[r2SCAN+rVV10] CsK2SbS4 [I-42m]: nearest neighbours (Sb–S) = 2.34 Å, nearest neighbours (K–S) = 3.07 Å, nearest neighbours (Cs–S) = 3.65 Å
[r2SCAN] Pt5Zn6 [Immm, no. 71]: nearest neighbours (Pt–Zn) = 2.58 Å
[r2SCAN+rVV10] C20H12N2O4Pb [P-1, no. 2]: nearest neighbours (H–C) = 1.08 Å, nearest neighbours (C–O) = 1.26 Å, nearest neighbours (N–C) = 1.32 Å, nearest neighbours (C–C) = 1.36 Å, nearest neighbours (Pb–O) = 2.42 Å
[r2SCAN] AmMg3P3 [P6_3/mmc, no. 194]: nearest neighbours (Mg–P) = 2.43 Å, nearest neighbours (Am–P) = 2.92 Å
[r2SCAN+rVV10] Cs2SbCl7 [Fm-3m, no. 225]: nearest neighbours (Sb–Cl) = 2.43 Å, nearest neighbours (Cl–Cl) = 2.99 Å, nearest neighbours (Cs–Cl) = 3.85 Å
[r2SCAN+rVV10] K6Te2Se [Immm, no. 71]: nearest neighbours (K–Se) = 3.33 Å, nearest neighbours (K–Te) = 3.48 Å
[r2SCAN] SrTiF6·2H2O [P21/c]: nearest neighbours (O–H) = 0.97 Å, nearest neighbours (H–F) = 1.75 Å, nearest neighbours (Ti–F) = 1.86 Å, nearest neighbours (Sr–F) = 2.45 Å
[r2SCAN] Fe4Ni15Ir [P4/mmm]: nearest neighbours (Fe–Ni) = 2.48 Å, nearest neighbours (Ni–Ni) = 2.48 Å, nearest neighbours (Ni–Ir) = 2.50 Å